- CoPt4 (space group R-3m), (10-11) surface, 7.1 Å film: DFT (r2SCAN) DOS within ~0.2 eV of E_F 1.229 states/eV per atom, degree of spin polarisation around E_F -27.49 %, highest spin moment of any atom 2.288 μ_B